Formula	Case	Functional	F_restoring on AlF2 at t = 8.11 fs [eV/Å]	F_restoring on AlF2 at t = 16.72 fs [eV/Å]	F_restoring on AlF2 at t = 27.32 fs [eV/Å]	F_restoring on AlF2 at t = 40.53 fs [eV/Å]	F_restoring on AlF2 at t = 54.21 fs [eV/Å]	F_restoring on AlF2 at t = 72.61 fs [eV/Å]
(0001)-oriented fluorinated α-Al2O3 with 5.1 terminal F per nm² and 5.1 bridging F per nm²	recoil ejection of AlF2 from the surface, one trajectory at a recoil energy of 14.82 eV, collective outward-normal kick to AlF2 including bridging ligands, 2 Al-O and 2 F-Al surface bonds, Al 1.61 Å below the highest atom, 1.37 nm² cell, 0 K	r2SCAN molecular dynamics	6.07	6.57	5.11	3.35	2.17	1.31